Crystal & Space group & System & Theory & Lowest zone-center optical phonon frequency (negative if imaginary) [1/cm] & Mean electronic dielectric constant ε_∞ & n_avg (long-wavelength limit, mean over directions) \\
\hline
Ca2HgF6 & Immm, #71 & (001)-plane biaxial strain: -2.4% & DFT-r2SCAN & 103.6 & 2.532 & 1.591 \\